Calculated properties

single Ta_ad on TiN(111) + 1 ML O (adlayer at the next N lattice positions); rev-vdW-DF2 (remark: the same calculation in r2SCAN+rVV10 missed its lab check on metal adatoms; an idealized termination); Eb of the adatom relative to the free atom (negative = bound) -6.240 eV
the reaction C2H4* → 2 CH2* on Mo/N-terminated β-Mo2N(001); RPBE//rev-vdW-DF2; ETS − EIS, with the adsorbed reactant as initial state 1.39 eV; ETS − E(gas-phase reactant) 0.89 eV
CuAu-ordered Ga0.5Al0.5As [P-4m2, no. 115], Ti atom occupying a Ga lattice site, an ordered alloy; r2SCAN with HSE06 band edges (remark: such peaks were too low in GaN; this method missed its lab check on levels); emission maximum assuming radiative electron capture by a center of charge +1 0.98 eV
4H-carborundum [P63mc, no. 186], C monovacancy paired with a Ti atom occupying a Si lattice site, on the hexagonal site of C and the quasi-cubic site of Si, net spin 0 μB at charge 0 and 1 μB at charge -1; DFT-HSE06 (remark: the spin is unsure); ΔQ (0/-1) 1.29 amu^½ Å; peak atomic displacement for the 0/-1 charge-state pair 0.11 angstrom
a-In–Ga–Zn–O with cation ratio In:Ga:Zn = 10:1:1, In atom (bonded to 5 O and 1 H; to 5 O without the defect; 1.83 Å from the defect) at interstitial H (charge -1; as H on metal; nearest metals In at 1.8 Å, In at 1.8 Å, In at 3.2 Å, In at 3.3 Å and In at 3.5 Å); HSE06 on r2SCAN geometries (remark: such values missed their lab check, which had only other elements; a learned potential made the glass; usually not the lowest form at this charge; includes a lasting rearrangement of the glass); indium-115 quadrupolar coupling C_Q -170 MHz
α-cristobalite SiO2(101) surface with 4.9 single silanol groups per nm², O atom (in C6H19GaHfN3O2; bonded to H and Ga; accepting an H bond from O) of the adsorbed product of the step Ga-O-H* + Hf(NMe2)4 → Ga-O-Hf(NMe2)3* + HNMe2 (earlier: GaMe3 binds at O-H and loses Me as CH4, then H2O replaces the grafted group's Me with OH, releasing CH4 (twice)), coverage 0.61 per nm²; r2SCAN on r2SCAN+rVV10 geometries (remark: the product may have lower forms); ground-state Bader charge of O -1.27 e; atoms-in-molecules (AIM) charge on O with the core vacancy present and its charge counted -0.74 e; adsorbate Bader electron gain in the core-hole state (overstates charge transfer) 0.16
Os2Hf Laves phase, r2SCAN structure; LAK + Boltzmann transport with a constant mean free path (remark: the same calculation in r2SCAN missed its lab check); apparent carrier concentration from the magnitude of the mean Hall coefficient at 295 K 3.62 ×10²² cm⁻³; carrier Hall mobility normalised to a mean free path of 1 nm at 295 K 1.11 cm²/(V s)
gas-phase dissociative ionization e⁻ + MgH(NHMe) → Mg(NHMe) + H⁺ + 2 e⁻; r2SCAN-D4//ωB97X-D3(BJ) (remark: not checked against measurements); minimum energy thermochemically required for the reaction at 0 K 16.44 eV
perovskite-type CaTiO3 in which tantalum replaces 1 of the titanium atoms and nitrogen replaces 1 of the oxygen atoms in 8 formula units, lowest arrangement found, stress-free, space group P1, pseudocubic axes a ≤ b ≤ c, single domain at 0 K and fixed strain; r2SCAN+rVV10 with PBEsol's Born charges and ε∞ (remark: this method missed its lab check; functionals disagree on how polar it is; seems to include a switch that may be irreversible; the cell is polar, so this may be a frozen ferroelectric's response; r2SCAN+rVV10 overestimates undoped CaTiO3's permittivity); b-axis relative permittivity between −1 and +1 MV/cm 158; polarisation response to a 1 MV/cm field along b, in the less polarisable sense 11.34 μC/cm²; stored energy density at 1 MV/cm along the b axis for the stiffer field polarity 4.78 J/cm³; field-induced polarization at 1 MV/cm along b in the softer sense 16.54 μC/cm²; stored energy density ∫E dP from 0 to 1 MV/cm along b, on the softer side of the P–E curve 4.67 J/cm³
amorphous InGaZnO4 with a low mass density of 4.75 g cm⁻³, O atom (neighbours Ga at 1.85 Å (which has 4 O), In at 2.11 Å (5 O), In at 2.12 Å (6 O)), defect-free, quenched sample 8; r2SCAN ΔSCF (remark: not checked against measurements; a learned potential made the glass); ΔBE(O 1s) relative to the O mean in the defect-free film -0.17 eV
single Rh adatom at an Al-substituted A-type step of Rh(111), with every second edge atom replaced by Al; transition-state theory on r2SCAN+rVV10 with PBEsol's prefactor (remark: this method missed its lab check on barriers; the slab's magnetism may be an artefact; the added element's arrangement is assumed; the prefactor is assumed, and may be tenfold off); Γex per path for step descent at 25 °C 1.7e+08 s⁻¹; Γex per path for step descent at 100 °C 1.1e+09 s⁻¹; Γex per path for step descent at 250 °C 9.5e+09 s⁻¹; Γex per path for step descent at 400 °C 3.1e+10 s⁻¹
clean Ru(0001), methoxo(methyl)bis(methylcyclopentadienyl)hafnium adsorbed on a full inhibitor layer of 3-hexyne (bound by hexyne → C6H9* + ½ H2; 3.2 per nm²), less one molecule per cell,, 1.57 nm² cell, gas at 10 Pa; transition-state theory on optB88-vdW//r2SCAN+rVV10 (remark: not checked against measurements; with estimated vibrations); log10 θeq of the intact molecule at 250 °C, neglecting reactions -8.0
gas-phase dissociative ionization e⁻ + InMe(Me-amd) → InMe + Me-amd⁺ (rearranged) + 2 e⁻, Me-amd: N,N'-dimethylacetamidinato; B2GP-PLYP-D3(BJ)//ωB97X-D3(BJ) (remark: not checked against measurements); minimum energy thermochemically required for the reaction at 0 K 10.14 eV
otherwise hydrogen-covered silicon (110) surface, reaction SiH2Cl* + H* → SiH2* + HCl(g) (elimination from an adsorbed fragment; the group's Cl leaves with the other site's H, and its Si atom bonds to that site) at two bonded surface atoms (Si-SiH2Cl and Si-H), 1.25 nm² cell; rev-vdW-DF2//r2SCAN+rVV10 (remark: not checked against measurements); E_rxn to fully separated products 2.39 eV; reaction energy to the adsorbed products, before desorption 2.20 eV; desorption energy of the gaseous product 0.19 eV
Zn(Me-amd) adsorbed on Co(0001), Me-amd: N,N'-dimethylacetamidinate; RPBE//rev-vdW-DF2 (remark: the same calculation in rev-vdW-DF2 missed its lab check; some starts fell apart, so it may be short-lived); formation energy (reference phases: Zn(s), CH4(g), NH3(g), H2(g)) 5.31 eV
CH3 adsorbate on CoSi2(111), Si-terminated; optB88-vdW//rev-vdW-DF2 (remark: the same calculation in rev-vdW-DF2 missed its lab check); adsorption energy E_ads (negative = bound) -2.32 eV; formation energy (reference species: CH4(g), H2(g)) 0.09 eV